Simulation summary

| crystal | space group | system | theory | remark | result |
|---|---|---|---|---|---|
| SrCaCrTiO6 | Pc | - | r2SCAN+U | - | V/N 11 Å³ per atom |
| DyV2O4 | Fddd | - | r2SCAN+U | - | density 6.95 g/cm^3; energy above the lowest-energy combination of other phases 39 meV/atom |
| FeNbO2F4 | P21/c, no. 14 | - | r2SCAN+U+rVV10 | - | heat of formation -2.9 eV atom⁻¹ |
| allabogdanite (Fe2P) | Pnma, no. 62 | - | r2SCAN with spin-orbit coupling in second variation | - | orbital magnetic moment of the most magnetic atom (r2SCAN) 0.050 Bohr magnetons |
| Ti5NiSn2 | I4/mcm, no. 140 | - | PBEsol | - | heat of formation -0.4 eV atom⁻¹ |
| Ta2VFe2CoSb3 | P3m1, no. 156 | double counting: fixed, bands: r2scan, kelvin: 600 | r2SCAN+DMFT at 600 K with a fixed double counting, paramagnetic | - | DMFT gap in the paramagnetic phase 0.0 eV; largest screened local moment along one axis from paramagnetic DMFT 1.13 Bohr magnetons; highest DMFT-calculated instantaneous local moment along the quantization axis 2.12 Bohr magnetons |
| Ag3Sn6As | Pm, no. 6 | - | r2SCAN | - | magnetic moment 0.0 μB per atom |
| CeBi3Ir4O14 | R-3m | (10-14) surface | r2SCAN | - | surface energy σ 1.3 J/m^2 |
| ThFeCo4 | P-6m2, no. 187 | - | r2SCAN | - | max. atomic moment 2.78 Bohr magnetons; volume magnetization μ0M 1.12 T; unsigned degree of spin polarisation at EF 79 %; lowest energy among non-FM spin configurations, referenced to FM 35 meV per magnetic atom |
| Zn4In2AsPTe4 | Pmm2, no. 25 | light: sun, lifetime: 1, gap: HSE06, bands: semilocal | HSE06, with r2SCAN's spin-orbit correction | - | calculated bandgap of the PV cell absorber 1.46 eV |
| LaSnTaO6 | P4/mmm | - | r2SCAN+rVV10 | - | calculated smallest direct gap 2.50 eV |
| Sc2IrO5 | Cm | - | HSE06 | - | calculated smallest direct gap 1.73 eV; density 6.53 g/cm^3 |
| Fe2Pd6B | Fm-3m | (111) surface | r2SCAN | - | surface energy σ 1.5 J/m^2 |
| Mn4B6PoO12 | I-43m, no. 217 | - | r2SCAN+U | - | V/N 11 Å³ per atom |
| La2Ni2Se5 | Pbam, no. 55 | - | r2SCAN+rVV10 | - | heat of formation -1.3 eV atom⁻¹ |
| Nd3Tb3CrSbTe | P-6, no. 174 | double counting: fixed, bands: r2scan, kelvin: 600 | r2SCAN+DMFT at 600 K with a fixed double counting, paramagnetic | 4f levels left out; 4f moments left out | DMFT gap in the paramagnetic phase 0.0 eV; DMFT mass enhancement 1/Z 1.24; Sommerfeld parameter γ per f.u. in dynamical mean-field theory (DMFT) 28.6 mJ/(mol K²); largest screened local moment along one axis from paramagnetic DMFT 1.13 Bohr magnetons; highest DMFT-calculated instantaneous local moment along the quantization axis 2.50 Bohr magnetons |